Simulation summary

Task: estimate the r²SCAN result for intermetallic Sc2CrPd9 in P4/mmm, no. 123.
Answer: electronic density of states near the Fermi level (within about 0.4 eV) 0.801 states/eV per atom, spin polarisation in the vicinity of the Fermi level 23.72 % and maximum local spin moment 3.466 Bohr magnetons

Q: What does PET-MAD-S 1.6 (machine-learned potential) give for Fr3K2AgSbP in R3m, no. 160?
A: The formation enthalpy is -0.39 eV atom⁻¹.